Computed values

| crystal | system | functional | remark | log10 of the equilibrium fraction of formula units that are monomers (100 °C) | log10 of the equilibrium fraction of formula units that are monomers (200 °C) | log10 of the equilibrium fraction of formula units that are monomers (300 °C) | log10 of the equilibrium fraction of formula units that are monomers (400 °C) |
|---|---|---|---|---|---|---|---|
| gaseous Cu(Me-amd) | 10 Pa in 100 Pa of N2, Me-amd: N,N'-dimethylacetamidinate | r2SCAN-D4//PBE0-D3(BJ) | not checked against measurements | -24.7 | -17.8 | -13.4 | -10.3 |
| gaseous MoCl5 | 10 Pa in a N2 background of 100 Pa | CCSD(T)//PBE0-D3(BJ) | not checked against measurements; a ground state's spin is unsure | 0.0 | 0.0 | 0.0 | 0.0 |
| gaseous Al(N(CH3)2)3 | 10 Pa in a N2 background of 100 Pa | PBE0-D3(BJ) | not checked against measurements | -7.0 | -4.0 | -2.0 | -0.7 |
| gaseous NiCl2 | 10 Pa in a N2 background of 100 Pa | ωB97M-V//PBE0-D3(BJ) | not checked against measurements; spin-contaminated; a ground state's spin is unsure | -3.5 | -1.6 | -0.4 | 0.0 |
| gaseous AlI3 | 10 Pa in a N2 background of 100 Pa | r2SCAN-D4//PBE0-D3(BJ) | not checked against measurements | -0.3 | 0.0 | 0.0 | 0.0 |
| gaseous MoF5 | 10 Pa in 100 Pa of N2 | ωB97M-V//PBE0-D3(BJ) | not checked against measurements; a ground state's spin is unsure; spin-contaminated | -2.3 | 0.0 | 0.0 | 0.0 |
| gaseous MoO2F2 | 10 Pa in a N2 background of 100 Pa | ωB97M-V//PBE0-D3(BJ) | not checked against measurements | 0.0 | 0.0 | 0.0 | 0.0 |